Task: estimate the r²SCAN result for the (0 1 0) facet of AgTa5 [Cmmm].
Answer: electron work function 4.07 eV

Task: estimate the r²SCAN result for the (1 5 0) facet of Nb2TaB4 [Immm].
Answer: electron work function 4.50 eV

Q: What does r²SCAN give for the (111) surface of LiCa2ZnN [P4/mmm]?
A: The electron work function is 3.23 eV.

Task: estimate the r²SCAN result for the (10-12) facet of SnNb2TaC2 [P63/mmc].
Answer: electron work function 3.67 eV

Task: estimate the GGA-PBEsol result for the (1 1 0) facet of PdCaGe3 [Pm-3n].
Answer: electron work function 3.74 eV

Task: estimate the r²SCAN result for the (0 0 1) facet of TiTh2N3 [Immm].
Answer: electron work function 1.79 eV

Task: estimate the r²SCAN result for the (1 1 2) facet of Ni2ScB2C [I4/mmm] (spin-unpolarized).
Answer: electron work function 4.47 eV

Q: What does r²SCAN give for the (01-13) surface of UHf2C3 [P-3m1]?
A: The electron work function is 3.13 eV.

Task: estimate the r²SCAN result for the (0001) surface of Zr5Si2B4N2 [P-3m1].
Answer: electron work function 4.87 eV

Q: What does r²SCAN give for the (3-2-12) facet of Pt7Lu6Na [R-3]?
A: The electron work function is 3.50 eV.

Task: estimate the r²SCAN result for the (001) surface of Ni5As5Te3 [C2/m] (no spin).
Answer: electron work function 4.59 eV

Q: What does r²SCAN give for the (0001) facet of Au2Ti4SiC2 [P63/mmc]?
A: The electron work function is 3.78 eV.

Task: estimate the DFT-LDA result for the (061) surface of MAB phase Mo2AlB2 [Cmmm].
Answer: electron work function 4.60 eV

Q: What does GGA-PBEsol give for the (1 1 0) facet of SnTi8O [C2221]?
A: The electron work function is 3.82 eV.

Q: What does r²SCAN give for the (10-12) facet of Cu4LaCa [P6/mmm]?
A: The electron work function is 2.58 eV.

Q: What does r²SCAN give for the (10-12) facet of ReScC2 [P63/mmc]?
A: The electron work function is 4.56 eV.

Q: What does r²SCAN give for the (3 1 1) facet of L21 AlTiFe2?
A: The electron work function is 3.70 eV.

Task: estimate the r²SCAN result for the (0 0 1) facet of C54-TiSi2.
Answer: electron work function 3.60 eV
Experimentally, TiSi2 (Fddd) has a work function of 4 eV (approximate mid-value of reported values).

Q: What does r²SCAN give for the (010) surface of SnSi9 [Imm2]?
A: The electron work function is 4.63 eV.

Q: What does r²SCAN give for the (11-20) facet of Fe3Mo2WGe3 [P3m1] (spin-unpolarized)?
A: The electron work function is 4.55 eV.

Q: What does r²SCAN give for the (101) surface of Zr3NbMoMnGe3 [P212121]?
A: The electron work function is 3.76 eV.

Q: What does r²SCAN give for the (01-11) surface of Pt2Ga3 [P-3m1]?
A: The electron work function is 4.54 eV.

Q: What does r²SCAN give for the (210) surface of Ni4GeSi [Pnma] (no spin)?
A: The electron work function is 4.90 eV.

Task: estimate the r²SCAN result for the (001) surface of Ni8Al2Si [I4/mmm] (no spin).
Answer: electron work function 4.98 eV